compound	space group	system	functional	remark	axial ⁹¹Zr hyperfine coupling b (A∥ = a + 2b) [MHz]
ordered Hf$_{0.5}$Zr$_{0.5}$O$_2$	Pc, monoclinic	Mn$_{Hf}$, polar orthorhombic phase, Hf and Zr in alternate (001) planes, charge 0, spin 3/2, about C1 symmetry, nucleus: Zr with 7 O at 2.03 to 2.31 Å, 3.38 Å from the atom with the most spin	PBEsol on HSE06 geometries	hardly checked against measurements for such a metal; the isotropic part lacks core polarization	-0.44
monoclinic ZrO$_2$	P2$_1$/c, monoclinic	V$_{O}$–Sr$_{Zr}$ center, charge +1, spin 1/2, on the O site with 3 Zr at a mean 2.09 Å, about C1 symmetry, nucleus: Zr with 7 O at 2.04 to 2.19 Å, 2.17 Å from the atom with the most spin	PBEsol on HSE06 geometries	this charge is never the stable one; the isotropic part lacks core polarization	-0.62
baddeleyite-type HfO$_2$	-	Zr$_{Hf}$–Lu$_{Hf}$ center, charge 0, spin 1/2, about C1 symmetry, nucleus: Zr with 7 O at 2.01 to 2.27 Å, part of the defect, 3.8 Å from the atom with the most spin	HSE	the isotropic part lacks core polarization	-0.08
w-AlN	-	Zr$_{Al}$, charge -1, spin 1, about C3v symmetry, nucleus: Zr with 5 N at 2.14 to 2.66 Å, part of the defect and with the most spin	PBEsol on HSE06 geometries	hardly checked against measurements for such a metal; the orbital term is left out, and may be large; the isotropic part lacks core polarization	-6.67
alpha-quartz SiO$_2$	-	Zr$_{Si}$–S$_{O}$ center, charge +3, spin 1/2, about C1 symmetry, nucleus: Zr with 6 O at 1.88 to 2.63 Å, part of the defect, 3.82 Å from the atom with the most spin	r2SCAN on HSE06 geometries	the isotropic part lacks core polarization; in a test radical the isotropic part was over 25% off the all-electron value	-0.29